First-principles data

crystal & symmetry & system & method & remark & result \\
\hline
NiPt2Co & P2/m & +2.4% biaxial strain in the (001) plane, other dimensions held & LDA & - & density of states within about 0.2 eV of the Fermi level 1.363 states/eV per atom; mean Fermi velocity 2.810 10⁵ m/s; spin polarisation near the Fermi level -67.28 %; largest spin moment on one atom 1.846 μB; energy relative to the unstrained cell 26.97 meV/atom; mean in-plane stress, positive in tension 13.24 GPa \\
Zr3La & Pmm2 & - & rev-vdW-DF2 & - & density of states within about 0.2 eV of the Fermi level 1.277 states/eV per atom; mean Fermi velocity 2.844 10⁵ m/s \\
cesium hexabromotungstate(V) (CsWBr6) & R-3m & +3% biaxial strain in the (0001) plane & HSE06 & doubtful: the average over energy may be far from the value at the Fermi level itself, and can even change the other way & density of states within about 0.2 eV of the Fermi level 0.657 states/eV per atom \\
Hg2WMoN4 & P-6m2 & - & HSE06 & - & density of states within about 0.2 eV of the Fermi level 0.265 states/eV per atom \\
VZrC & C2/m & - & r2SCAN & - & density of states within about 0.2 eV of the Fermi level 0.645 states/eV per atom; Drude plasma energy (mean over directions) 3.227 eV; resistivity times mean free path, ρλ (mean over directions) 15.17 10⁻¹⁶ Ω m² \\
Cu2Ni & C2/m & - & PBEsol & - & density of states within about 0.2 eV of the Fermi level 0.731 states/eV per atom \\
Zr2MgSi & P4/mmm & on the lattice of MgZr2Ga & PBEsol & - & density of states within about 0.2 eV of the Fermi level 0.889 states/eV per atom; mean Fermi velocity 3.580 10⁵ m/s; Drude plasma energy (mean over directions) 4.660 eV; Drude plasma energy (in the basal plane) 4.741 eV; Drude plasma energy (along c) 4.495 eV; resistivity times mean free path, ρλ (mean over directions) 10.15 10⁻¹⁶ Ω m² \\
HfCoNiSi3 & R3m & -0.5% biaxial strain in the (0001) plane & r2SCAN & - & density of states within about 0.2 eV of the Fermi level 0.310 states/eV per atom; energy relative to the unstrained cell 0.639 meV/atom; mean in-plane stress, positive in tension -1.417 GPa \\
Bi2CuNi & P-3m1 & - & MS2 & - & density of states within about 0.2 eV of the Fermi level 0.404 states/eV per atom; mean Fermi velocity 7.293 10⁵ m/s \\
rutile MoO2 & P42/mnm & - & TM & - & density of states within about 0.2 eV of the Fermi level 0.224 states/eV per atom; spin polarisation near the Fermi level 92.76 %; largest spin moment on one atom 1.806 μB \\
NiB & Cmcm & -3% uniaxial strain along [010] & HISS & - & density of states within about 0.2 eV of the Fermi level 0.171 states/eV per atom; mean Fermi velocity 7.173 10⁵ m/s; energy relative to the unstrained cell 9.383 meV/atom; uniaxial stress, positive in tension -13.03 GPa \\
AlZnTi2 & I4/mmm & - & mBEEF & - & density of states within about 0.2 eV of the Fermi level 0.873 states/eV per atom; mean Fermi velocity 3.517 10⁵ m/s \\
In3SbSe2 & I4/mmm & +0.8% uniaxial strain along [110] & r2SCAN & - & density of states within about 0.2 eV of the Fermi level 0.297 states/eV per atom; energy relative to the unstrained cell 0.342 meV/atom; uniaxial stress, positive in tension 0.527 GPa \\
Heusler AlCu2Ti & - & -3% uniaxial strain along [110] & vdW-DF2 & - & density of states within about 0.2 eV of the Fermi level 0.473 states/eV per atom; mean Fermi velocity 4.400 10⁵ m/s; energy relative to the unstrained cell 4.138 meV/atom; uniaxial stress, positive in tension -3.252 GPa \\
In3CdBa & I4mm & - & r2SCAN & - & density of states within about 0.2 eV of the Fermi level 0.361 states/eV per atom; Drude plasma energy (mean over directions) 4.821 eV; Drude plasma energy (in the basal plane) 5.343 eV; Drude plasma energy (along c) 3.553 eV; resistivity times mean free path, ρλ (mean over directions) 18.43 10⁻¹⁶ Ω m²; resistivity times mean free path, ρλ (in the basal plane) 15.65 10⁻¹⁶ Ω m² \\
Au3P2 & P-4m2 & - & BEEF-vdW & - & density of states within about 0.2 eV of the Fermi level 0.458 states/eV per atom \\